DFT results

Crystal & Symmetry & System & Method & Remark & Result & experiment \\
\hline
MgV$_2$O$_6$ & C2/m & (001) plane strained biaxially by +1.6%, remaining dimensions unchanged & HSE06 & doubtful: this method may have relaxed the cell to another structure than the given one & calculated min. direct gap 4.330 eV & - \\
HfSn$_2$ & Cmcm & - & TM & - & N(E) within ~0.2 eV of E$_F$ 0.361 states/eV per atom & - \\
Cu$_2$SnS$_3$ & Cc & at 6 GPa & PET-MAD-S 1.6 (machine-learned potential) & - & lowest Γ-point phonon frequency excluding acoustic modes (imaginary reported as negative) 42.62 cm^-1 & - \\
TiMoNbC$_3$ & C2 & - & r2SCAN+SOC & - & N(E) within ~0.4 eV of E$_F$ 0.388 states/eV per atom & - \\
PbB2ZrSO5 & P1 & - & r2SCAN & - & mean atomic volume 14 Å³/atom & - \\
Zr$_2$TaNb$_5$S$_{12}$ & P1 & - & HSE06 & - & calculated E$_g$ 1.1 eV & - \\
CsFeF6 & R-3m & - & HISS & - & magnetization M 0.4 μ_B/atom & - \\
BaAg$_2$MoS$_4$ & I222 & - & r2SCAN & not the ground state & largest atomic spin magnetic moment 1.284 Bohr magnetons & - \\
NiAl & P3m1 & - & WC & - & enthalpy of formation -0.3 eV atom⁻¹ & NiAl (cubic, Pm-3m): formation enthalpy = -118.4 kJ/mol (298 K) \\
Pt$_4$NbW$_3$ & I4/mmm & - & HSE12 & doubtful & N(E) within ~0.2 eV of E$_F$ 0.321 states/eV per atom & - \\
BeO & F-43m & - & LDA & without LO-TO splitting & top zone-centre optical mode 748 cm^-1 & BeO (bromellite, P63mc): highest zone-centre phonon = 1097 cm⁻¹ (Raman) \\
27R-SiC & R3m & (0001)-plane biaxial strain: -0.8% & r2SCAN & - & strain along the (0001) plane normal 0.145 % & - \\
ZnCdHgO$_3$ & P1 & - & LDA & - & calculated E$_g$ 0.0 eV & - \\
YLi$_5$F$_8$ & I$\bar{4}$m2 & constrained to the LaLi$_5$F$_8$ lattice & HSE06 & without LO-TO splitting & top zone-centre optical mode 501 cm^-1 & - \\
CaLa$_2$Cd$_3$ & P4/mmm & constrained to the CaLa$_2$Zn$_3$ lattice & r2SCAN & without LO-TO splitting & top zone-centre optical mode 190 cm^-1 & - \\
Ir$_4$PdAuZn$_6$ & I4/mmm & - & r2SCAN & - & unit cell dimension a 4.308 angstrom; c 17.95 angstrom; calculated density 14.60 g/cm^3; ⟨d$_{NN}$⟩ 2.599 angstrom; smallest first-neighbour distance of gold 2.677 angstrom; first-shell Au bond distance (max.) 3.047 angstrom & - \\
NaAgGa$_2$Te$_4$ & I$\bar{4}$ & - & r2SCAN & - & lowest Γ-point phonon frequency excluding acoustic modes (imaginary reported as negative) 27.10 cm^-1 & - \\
SrRuTeO$_6$ & P312 & - & MACE-MPA-0 (machine-learned potential) & - & mean atomic volume 15 Å³/atom & - \\
ordered Zn$_{0.5}$Cd$_{0.5}$O$_2$ & P2$_1$/c & - & PBEsol & - & mean high-frequency relative permittivity 4.445; direction-averaged n(0) 2.108 & - \\
ordered Mg$_{0.5}$Zn$_{0.5}$O & P4/nmm & 2/2 superlattice & PBEsol & - & Tr(κ$_L$)/3 at room temperature 13.08 W/m·K; basal-plane (⊥ c) lattice thermal conductivity at room temperature 14.81 W/m·K; κ$_L$ along the c axis at room temperature 9.621 W/m·K; mean κ$_{lat}$ of the monoisotopic crystal at room temperature 13.31 W/m·K & - \\
Sr$_2$PdAgN & P4/mmm & - & PBEsol & without LO-TO splitting & top zone-centre optical mode 683 cm^-1 & - \\
GeSi5C6 & P-4m2 & - & PET-OMat-S (machine-learned potential) & - & Tr(κ$_L$)/3 at room temperature 176.2 W/m·K; basal-plane (⊥ c) lattice thermal conductivity at room temperature 217.2 W/m·K; κ$_L$ along the c axis at room temperature 94.30 W/m·K; mean κ$_{lat}$ of the monoisotopic crystal at room temperature 221.5 W/m·K & - \\
ScPtAs & F$\bar{4}$3m & - & MACE-MPA-0 (machine-learned potential) & - & incompressibility 120 GPa & - \\
MgLu3N & Pm-3m & - & HSE06 & doubtful: it includes the strain energy of another functional's geometry & enthalpy of formation -0.8 eV atom⁻¹ & - \\
IrCoNi$_2$Si$_2$ & P4mm & - & PBEsol & without LO-TO splitting & top zone-centre optical mode 481 cm^-1 & - \\
NaLiBe2P2 & P-3m1 & - & PET-OMat-S (machine-learned potential) & - & G$_{Hill}$ 40.97 GPa; E$_{Hill}$ 98.43 GPa; elastic tensor component C$_{11}$ 189.1 GPa; elastic tensor component C$_{12}$ 47.50 GPa; elastic tensor component C$_{13}$ 9.40 GPa; elastic tensor component C$_{33}$ 64.38 GPa & - \\
Ni$_9$CdIn$_2$ & P$\bar{3}$m1 & constrained to the Pt$_9$CdIn$_2$ lattice & r2SCAN & - & ⟨d$_{NN}$⟩ 2.750 angstrom; average distance from the Ni site to its 12 nearest neighbors 2.837 angstrom & - \\
Rb$_2$MoCl$_4$Br$_2$ & I4/mmm & constrained to the Cs$_2$MoCl$_4$Br$_2$ lattice & PBEsol+DMFT & - & largest long-lived d-shell local moment in the paramagnetic state 1.877 Bohr magnetons; largest instantaneous d-shell magnetic moment 2.283 Bohr magnetons & - \\
Al$_5$N$_2$P$_3$ & R3m & uniaxial strain ∥ [11$\bar{2}$0]: -2.4% & HSE06 & - & calculated E$_g$ 0.4 eV & - \\
Sn$_2$ScSbS$_5$ & R3m & - & rVV10 & - & elastic tensor component C$_{44}$ 12.32 GPa; polycrystalline Poisson's ratio ν (Hill average) 0.303 & - \\
InGaAsSb & Cc & - & PBEsol & - & mean atomic volume 28 Å³/atom & - \\
Al$_4$NPAs$_2$ & Pm & - & MACE-MPA-0 (machine-learned potential) & without LO-TO splitting & top zone-centre optical mode 588 cm^-1 & - \\